{"formula": "amorphous Si3N4 with 4.3 NH2 and 4.3 NH per nm²", "case": "etch step (*N)Si(OH)3 + H2O(g) + H2O(g) → *NH + H2O(g) + Si(OH)4(g) (H2O breaking the last Si-N back bond, with a second H2O as the proton's relay; once the site has reacted with 2 H2O), at the Si that starts bonded to O at 1.62, O at 1.64, O at 1.64 and N at 1.75 Å, whose 1.75 Å bond breaks, 1.16 nm² cell", "xc": "rev-vdW-DF2//r2SCAN+rVV10", "remark": "not checked against measurements; its edge-sharing tetrahedra may be unusually reactive; one patch of a glass that a learned potential made; one site of one small amorphous model; the surface is metastable, as it has a lower form", "reaction energy ΔEr (free reactants → free products) [eV]": 0.07, "final-state energy relative to the separated reactants (products still adsorbed) [eV]": -1.57, "energy required to desorb both gaseous products [eV]": 1.64}